First-principles data

With r²SCAN molecular dynamics, we obtain for the recoil ejection of Si2HF3 from the surface of Si(111), with one H on each top Si atom, then modified (added HF: 2.6 per nm²) (kick along the outward normal to the group Si2HF3 as a whole, which has 2 Si-Si bonds to the surface and whose Si lies 2.96 Å below the highest atom, 1.15 nm² cell at 0 K, one trajectory after a recoil of 15.97 eV) a rise of the Si2HF3 (at 10.3 fs) of 0.530 Å, a rise of the Si2HF3 (at 20.8 fs) of 1.05 Å, a rise of the Si2HF3 (at 31.3 fs) of 1.54 Å, a rise of the Si2HF3 (at 41.8 fs) of 2.00 Å, a rise of the Si2HF3 (at 55.3 fs) of 2.55 Å and a rise of the Si2HF3 (at 67.3 fs) of 3.01 Å.